Calculated properties

* AlBAs2, (11-20)-cut slab, ~9 Å thick ({110} of the parent cubic lattice), outermost As replaced by P: HSE06 conduction band minimum below the vacuum level 4.37 eV
* GaAl4As4Sb(11-20) surface [R3m, rhombohedral], 4.1 Å thick film: optB88-vdW conduction band minimum below the vacuum level 3.65 eV
* corundum-type gallia(0001) surface, 4.5 Å thick film: PBE+D3(BJ) conduction band minimum below the vacuum level 4.06 eV; vs observed: Ga2O3 (β): electron affinity 4 eV (bulk)
* potassium silver telluride (KAgTe) [P4/nmm, tetragonal], (100) surface plane, 14.2 Å thick film: PBE+D3(BJ) conduction band minimum below the vacuum level 2.50 eV
* WMoS2Se2 [Pm], sheet, 1 layer: LDA conduction band minimum below the vacuum level 4.15 eV
* ordered ZnS0.5Se0.5(11-20) surface [R3m, rhombohedral], 7.8 Å thick film: PW91 conduction band minimum below the vacuum level 3.70 eV
* AlCl3 [C2/m], sheet, 4 layers: PBE+rVV10L conduction band minimum below the vacuum level 2.51 eV
* MgZnSe2 [P3m1], (11-20) surface, 4.1 Å film: revPBE+D3 conduction band minimum below the vacuum level 3.01 eV
* MgGePAs(11-20) surface [R3m, rhombohedral], 8.0 Å thick film: PBE+D3 conduction band minimum below the vacuum level 4.54 eV
* AuInSeTe(11-20) surface [R3m, rhombohedral], 4.5 Å thick film: rev-vdW-DF2 conduction band minimum below the vacuum level 3.91 eV
* Al2NP(11-20) surface [R3m, rhombohedral], 7.0 Å thick film: LDA conduction band minimum below the vacuum level 4.10 eV
* CdZnSeTe(11-20) surface [R3m, rhombohedral], 8.6 Å thick film: PBE conduction band minimum below the vacuum level 3.97 eV
* stishovite (SiO2) [P42/mnm], (110) surface, 11.9 Å film: rVV10 conduction band minimum below the vacuum level 4.21 eV; vs observed: SiO2 (phase not stated): electron affinity 0.9 eV
* AgPb4O4Cl [P4/n, tetragonal], two-dimensional crystal, 2 layers thick: rev-vdW-DF2 conduction band minimum below the vacuum level 3.20 eV
* calcium dichloride (CaCl2), (111)-cut slab, ≈8 Å thick, Cl → I substitution at the outermost Cl sites: PBEsol conduction band minimum below the vacuum level 2.89 eV
* rock-salt LiBr [Fm-3m], (001) surface, 10.8 Å film: revPBE+D3(BJ) conduction band minimum below the vacuum level 1.53 eV
* NaAgO [F-43m], (110) surface, 7.9 Å film: RPBE conduction band minimum below the vacuum level 3.13 eV
* TiGeO4 [Cmmm], (010) surface, 6.4 Å film: PBEsol conduction band minimum below the vacuum level 6.06 eV
* P-copper tungsten sulfide, two-dimensional crystal, 1L: optB88-vdW conduction band minimum below the vacuum level 4.31 eV
* Zn5SeTe4 [R3m], (11-20) surface, 6.4 Å film: r2SCAN+D3(BJ) conduction band minimum below the vacuum level 3.55 eV
* Ga2PBi(11-20) surface [R3m, rhombohedral], 6.3 Å thick film: PBE conduction band minimum below the vacuum level 4.55 eV
* MgZn2Te3 [P3m1], (11-20) surface, 8.9 Å film: r2SCAN+rVV10 conduction band minimum below the vacuum level 3.13 eV
* rubidium germanium trichloride (RbGeCl3) [P21/m, monoclinic], (100) surface plane, 10.9 Å thick film: HSE06@PBE conduction band minimum below the vacuum level 1.81 eV
* Al4PAs2Sb(11-20) surface [R3m, rhombohedral], 6.1 Å thick film: revTPSS conduction band minimum below the vacuum level 5.06 eV